{"compound": "HfZrSiP", "space_group": "R3m", "method": "GGA-PBEsol", "resistivity at 300 K [μΩ cm]": 61.5}
{"compound": "Ge2HfMo", "space_group": "No. 44", "method": "GGA-PBEsol", "bulk modulus [GPa]": 149}
{"compound": "InMg5Pd", "space_group": "No. 123", "method": "r2SCAN meta-GGA", "calculated band gap [eV]": 0.00}
{"compound": "ordered Hf0.5Ti0.5Zn", "space_group": "No. 99", "method": "GGA-PBEsol", "remark": "without LO-TO splitting", "top optical phonon [cm⁻¹]": 242}
{"compound": "As6SiSn5", "space_group": "No. 8", "method": "r2SCAN+D3(BJ)", "volume [Å³ per atom]": 27.1}
{"compound": "ordered In0.5Ga0.5BN2", "space_group": "No. 38", "method": "r2SCAN+D3(BJ)-ATM", "volume [Å³ per atom]": 9.2}
{"compound": "Mg2SnPbPAs3", "space_group": "P1", "method": "GGA-PBEsol", "volume [Å³ per atom]": 27.5}
{"compound": "FeNi9V2", "space_group": "No. 71", "method": "MACE-MPA-0 (machine-learned potential)", "shear modulus (Hill average) [GPa]": 99.31, "Young's modulus (Hill average) [GPa]": 257.7, "highest zone-centre vibration of the computed cell [cm⁻¹]": 245.6, "energy of mixing from VNi3 and FeNi3 in the I4/mmm structure [meV/atom]": 12.83, "Poisson's ratio (Hill average)": 0.297, "longitudinal speed of sound in a polycrystal [km/s]": 6.407}
{"compound": "C3Hf2Mo", "space_group": "No. 164", "method": "HSE06 hybrid DFT", "density of states within about 0.2 eV of the Fermi level [states/eV per atom]": 0.170}
{"compound": "PdY3Zn2", "space_group": "No. 123", "method": "HSE06 hybrid DFT", "remark": "without LO-TO splitting", "top optical phonon [cm⁻¹]": 171}
{"compound": "InKO2", "space_group": "No. 166", "method": "GW (G₀W₀@r2SCAN)", "calculated smallest direct gap [eV]": 4.134}
{"compound": "germanium(IV) oxide", "space_group": "No. 33", "method": "r2SCAN meta-GGA", "shear modulus (Hill average) [GPa]": 20.72, "Young's modulus (Hill average) [GPa]": 47.26, "Poisson's ratio (Hill average)": 0.141, "longitudinal speed of sound in a polycrystal [km/s]": 3.632, "transverse speed of sound in a polycrystal [km/s]": 2.349, "expt.": "GeO2 (amorphous): Poisson's ratio 0.21; GeO2 (amorphous, vitreous): shear modulus 18.9 GPa (77 K), Young's modulus 43.3 GPa (298 K); GeO2 (rutile, P42/mnm): longitudinal speed of sound 8.56 km/s (298 K), transverse speed of sound 4.85 km/s (polycrystal)"}